Computed values

DFT-r2SCAN gives Ti5Ir7 in P-3m1 a density of states within about 0.4 eV of the Fermi level of 1.099 states/eV per atom.
MS-B86bl gives GaAl2Sb3 in P3m1 (P3m1 chemical order, 17% hetero-pairs) (remark: doubtful: the differences between the cells may be largely numerical noise or rounding) an energy relative to the P63mc order of -0.704 meV/atom.